Computed values

Formula & Symmetry & Method & Volume [Å³/atom] \\
\hline
Na2PdGeO4 & P-3m1, no. 164 & DFT (PBEsol) & 13.8 \\